Calculations on Ga₆Fe₆Sc (Immm) with r²SCAN with spin–orbit coupling yield a magnetic anisotropy constant of 0.15 MJ/m³, a magnetic anisotropy energy of 0.028 meV per magnetic atom, a magnetic anisotropy field of 0.45 T, a magnetic hardness parameter of 0.52 and a bound on the energy product of 139 kJ/m³. Calculations on Ga₂IrRh₄Cr (P4/mmm) with r²SCAN with spin–orbit coupling yield a magnetic anisotropy constant of -0.53 MJ/m³ and a magnetic anisotropy energy of -0.37 meV per magnetic atom. Calculations on FePd6Au (P4/mmm) with r²SCAN with spin–orbit coupling yield a magnetic anisotropy constant of -0.37 MJ/m³ and a magnetic anisotropy energy of -0.27 meV per magnetic atom. Calculations on Sc5FeCu4 (P4/mmm) with r²SCAN with spin–orbit coupling yield a magnetic anisotropy constant of -0.26 MJ/m³ and a magnetic anisotropy energy of -0.27 meV per magnetic atom.